Computed values

At the DFT (r2SCAN) level, Si3Ge:N (P-4m2, [N] = 3.8×10²⁰ cm⁻³, 1.04% of Si sites) (ordered alloy, periodic array of neutral dopants, site beside 4 Si, at the undoped r2SCAN lattice, site symmetry m) (remark: not checked against measurements; another form is close in energy, and other methods may prefer it) shows an average relative change in lattice parameter for an unconstrained cell of -0.216 %, a Δc/c upon cell relaxation of -0.233 %, a stress-free strain perpendicular to c of -0.207 %, a linear lattice strain per unit dopant concentration of -5.72 Å^3 and a calculated strain-induced band-gap shift (dopant lattice strain only) of -0.013 eV.

According to DFT (r2SCAN), bismuth-doped β-Ga2O3 (C2/m) at a doping level of 6.3×10²⁰ cm⁻³ (1.67% of the gallium sites) (periodic array of neutral dopants, site beside 6 O, at the undoped r2SCAN lattice) (remark: not checked against measurements) has an average relative change in lattice parameter for an unconstrained cell of 0.361 %, a Δa/a₀ on relaxing the cell of 0.398 %, a relaxed-cell strain along b of 0.455 %, a linear strain along the a×b direction for a fully relaxed cell of 0.229 %, a linear lattice strain per unit dopant concentration of 5.68 Å^3 and a calculated strain-induced band-gap shift (dopant lattice strain only) of -0.085 eV.

At the DFT (r2SCAN) level, GaSb (F-43m) with Mg on 6.25% of the Ga sites (1.1×10²¹ cm⁻³) (periodic array of neutral dopants, at the undoped r2SCAN+rVV10 lattice) shows an average relative change in lattice parameter for an unconstrained cell of 0.284 % and a linear lattice strain per unit dopant concentration of 2.59 Å^3.

At the DFT (r2SCAN) level, beryllium-doped InSb (F-43m) with a dopant concentration of 9.0×10²⁰ atoms/cm³ (6.25% of the indium replaced) (periodic array of neutral dopants, at the undoped r2SCAN+rVV10 lattice) (remark: not checked against measurements) shows an average relative change in lattice parameter for an unconstrained cell of -0.933 %, a linear lattice strain per unit dopant concentration of -10.34 Å^3 and a calculated strain-induced band-gap shift (dopant lattice strain only) of 0.170 eV.

According to DFT (r2SCAN), germanium-doped AlP (F-43m) with a dopant concentration of 7.6×10²⁰ atoms/cm³ (3.12% of the aluminum replaced) (periodic array of neutral dopants, at the undoped r2SCAN lattice) (remark: not checked against measurements) has an average relative change in lattice parameter for an unconstrained cell of -0.022 %, a linear lattice strain per unit dopant concentration of -0.29 Å^3 and a calculated strain-induced band-gap shift (dopant lattice strain only) of -0.001 eV.

According to DFT (r2SCAN), nitrogen-doped CdTe (F-43m) with a dopant concentration of 9.0×10²⁰ atoms/cm³ (6.25% of the tellurium replaced) (periodic array of neutral dopants, at the undoped r2SCAN+rVV10 lattice) (remark: not checked against measurements) has an average relative change in lattice parameter for an unconstrained cell of -1.541 %, a linear lattice strain per unit dopant concentration of -17.06 Å^3 and a calculated strain-induced band-gap shift (dopant lattice strain only) of 0.150 eV.

According to DFT (r2SCAN), β-Ga2O3 (C2/m) with Mn on 8.33% of the Ga sites (3.2×10²¹ cm⁻³) (periodic array of neutral dopants, site beside 6 O, at the undoped r2SCAN lattice, site symmetry m) (remark: not checked against measurements; another form is close in energy, and other methods may prefer it) has an average relative change in lattice parameter for an unconstrained cell of 0.126 %, a Δa/a₀ on relaxing the cell of -0.813 %, a relaxed-cell strain along b of 0.754 %, a linear strain along the a×b direction for a fully relaxed cell of 0.437 %, a linear lattice strain per unit dopant concentration of 0.40 Å^3 and a calculated strain-induced band-gap shift (dopant lattice strain only) of -0.026 eV.

According to DFT (r2SCAN), anatase TiO2 (I41/amd) doped with Ta on 6.25% of the Ti sites (1.8×10²¹ cm⁻³) (periodic array of neutral dopants, at the undoped r2SCAN lattice) (remark: not checked against measurements) has an average relative change in lattice parameter for an unconstrained cell of 0.305 %, a Δc/c upon cell relaxation of -0.098 %, a stress-free strain perpendicular to c of 0.507 %, a linear lattice strain per unit dopant concentration of 1.67 Å^3 and a calculated strain-induced band-gap shift (dopant lattice strain only) of -0.036 eV.